[PET-OMAD-S (machine-learned potential)] ordered MgS0.5Se0.5 (space group R-3m): elastic constant C44 = 48.23 GPa, Poisson's ratio (Hill) = 0.233, longitudinal wave speed cL in a polycrystal = 6.162 km/s, transverse sound velocity vt of the polycrystalline aggregate = 3.638 km/s, θD from the mean sound velocity = 451.6 K